DFT results

[r²SCAN+SOC] Cu2AgRh (Pmm2): volume = 14 Å³ per atom
[PBEsol+DMFT] Sn2VSSe5 (P3m1), keeping the TaSn2SSe5 lattice: largest lasting moment of a d shell in the paramagnet = 1.177 μB, largest instantaneous moment of a d shell = 2.048 μB, mass enhancement of the quasiparticles = 2.058